{"formula": "alpha-Al2O3", "sg": "R-3c", "case": "interstitial Ru, in the lowest form on its migration path", "xc": "HSE06", "remark": "not checked against measurements", "lowest principal value of the defect elastic dipole, q = +2, Fermi energy at the valence-band maximum (expansion positive) [eV]": 16.2, "intermediate principal component of the defect elastic dipole in charge state +2, Fermi energy at the valence-band maximum, positive for a defect that expands the host [eV]": 16.2, "largest principal value of the elastic dipole tensor in charge state +2 with the Fermi level at the VBM (positive for lattice expansion) [eV]": 40.4}
{"formula": "rutile GeO2", "sg": "P42/mnm", "case": "vacancy of O next to a vacancy of O, in its lowest form at each charge", "xc": "DD-r2SCAN", "remark": "not checked against measurements", "lowest principal value of the defect elastic dipole, q = +2, Fermi energy at the valence-band maximum (expansion positive) [eV]": -9.6, "intermediate principal component of the defect elastic dipole in charge state +2, Fermi energy at the valence-band maximum, positive for a defect that expands the host [eV]": 1.7, "largest principal value of the elastic dipole tensor in charge state +2 with the Fermi level at the VBM (positive for lattice expansion) [eV]": 14.9}
{"formula": "monoclinic HfO₂", "case": "Se at the O position (Se_O), most stable geometry for each charge state", "xc": "HSE06", "remark": "the supercell may bias an open shell's anisotropy; not checked against measurements", "lowest principal value of the defect elastic dipole, q = -1, Fermi energy at the valence-band maximum (expansion positive) [eV]": 3.0, "intermediate principal component of the defect elastic dipole in charge state -1, Fermi energy at the valence-band maximum, positive for a defect that expands the host [eV]": 14.5, "largest principal value of the elastic dipole tensor in charge state -1 with the Fermi level at the VBM (positive for lattice expansion) [eV]": 27.9}
{"formula": "Si", "case": "interstitial H atom (Hᵢ), most stable geometry for each charge state", "xc": "HSE06", "lowest principal value of the defect elastic dipole, q = +1, Fermi energy at the valence-band maximum (expansion positive) [eV]": 4.2, "intermediate principal component of the defect elastic dipole in charge state +1, Fermi energy at the valence-band maximum, positive for a defect that expands the host [eV]": 4.2, "largest principal value of the elastic dipole tensor in charge state +1 with the Fermi level at the VBM (positive for lattice expansion) [eV]": 8.7}
{"formula": "zincblende SiGe", "sg": "F-43m, cubic", "case": "P–F defect pair (P_Ge–Fᵢ), chemically ordered alloy, most stable configuration at every charge state", "xc": "DD-r2SCAN", "remark": "not checked against measurements", "P_min (q = 0), lowest principal value of the elastic dipole tensor Pij (P > 0 for expansion) [eV]": 1.4, "intermediate eigenvalue of the elastic dipole tensor in charge state 0 (positive for lattice expansion) [eV]": 1.4, "largest eigenvalue of the defect force-dipole tensor at charge 0 (positive when the defect expands the lattice) [eV]": 1.7}
{"formula": "4H-SiC", "sg": "P63mc", "case": "interstitial C next to interstitial O, in its lowest form at each charge", "xc": "DD-r2SCAN", "remark": "not checked against measurements", "lowest principal value of the defect elastic dipole, q = +1, Fermi energy at the valence-band maximum (expansion positive) [eV]": 10.5, "intermediate principal component of the defect elastic dipole in charge state +1, Fermi energy at the valence-band maximum, positive for a defect that expands the host [eV]": 16.5, "largest principal value of the elastic dipole tensor in charge state +1 with the Fermi level at the VBM (positive for lattice expansion) [eV]": 53.9}
{"formula": "C11b MoSi₂", "case": "Ge at the Mo position (Ge_Mo)", "xc": "PBEsol", "remark": "not checked against measurements", "lowest principal value of the force dipole tensor (positive when it dilates the crystal) [eV]": 7.0, "middle principal value of the elastic dipole tensor Pij (positive = expands the crystal) [eV]": 12.8, "highest principal component of the elastic dipole tensor, P_max (positive for expansion of the host) [eV]": 12.8}
{"formula": "wurtzite ZnO", "sg": "P63mc", "case": "interstitial H, in the lowest form on its migration path", "xc": "PBEsol", "remark": "a rival form or path lies close; not checked against measurements", "lowest principal value of the defect elastic dipole, q = +1, Fermi energy at the valence-band maximum (expansion positive) [eV]": 8.3, "intermediate principal component of the defect elastic dipole in charge state +1, Fermi energy at the valence-band maximum, positive for a defect that expands the host [eV]": 8.6, "largest principal value of the elastic dipole tensor in charge state +1 with the Fermi level at the VBM (positive for lattice expansion) [eV]": 8.6}
{"formula": "monoclinic ZrO₂", "sg": "P2₁/c, monoclinic", "case": "Cl–N defect pair (Cl_O–N_O), most stable geometry for each charge state", "xc": "r2SCAN", "remark": "the supercell may bias an open shell's anisotropy; unreliable, as a carrier is only weakly bound; not checked against measurements", "lowest principal value of the defect elastic dipole, q = -1, Fermi energy at the valence-band maximum (expansion positive) [eV]": 1.2, "intermediate principal component of the defect elastic dipole in charge state -1, Fermi energy at the valence-band maximum, positive for a defect that expands the host [eV]": 9.2, "largest principal value of the elastic dipole tensor in charge state -1 with the Fermi level at the VBM (positive for lattice expansion) [eV]": 21.5}
{"formula": "gallium phosphide (GaP)", "case": "interstitial As atom (Asᵢ), ground-state configuration along the migration path", "xc": "PBEsol", "remark": "a rival form or path lies close; not checked against measurements", "lowest principal value of the defect elastic dipole, q = -1, Fermi energy at the valence-band maximum (expansion positive) [eV]": 9.2, "intermediate principal component of the defect elastic dipole in charge state -1, Fermi energy at the valence-band maximum, positive for a defect that expands the host [eV]": 12.5, "largest principal value of the elastic dipole tensor in charge state -1 with the Fermi level at the VBM (positive for lattice expansion) [eV]": 18.0}
{"formula": "zinc-blende InP", "sg": "F-43m", "case": "Si on P's site, in its lowest form at each charge", "xc": "r2SCAN", "P_min (q = 0), lowest principal value of the elastic dipole tensor Pij (P > 0 for expansion) [eV]": -1.7, "intermediate eigenvalue of the elastic dipole tensor in charge state 0 (positive for lattice expansion) [eV]": 3.7, "largest eigenvalue of the defect force-dipole tensor at charge 0 (positive when the defect expands the lattice) [eV]": 3.7}
{"formula": "β-Si₃N₄", "sg": "P6₃/m, hexagonal", "case": "Bi at the Si position (Bi_Si), most stable geometry for each charge state", "xc": "HSE06", "remark": "the supercell may bias an open shell's anisotropy; not checked against measurements", "lowest principal value of the defect elastic dipole, q = -2, Fermi energy at the valence-band maximum (expansion positive) [eV]": 9.9, "intermediate principal component of the defect elastic dipole in charge state -2, Fermi energy at the valence-band maximum, positive for a defect that expands the host [eV]": 11.3, "largest principal value of the elastic dipole tensor in charge state -2 with the Fermi level at the VBM (positive for lattice expansion) [eV]": 33.7}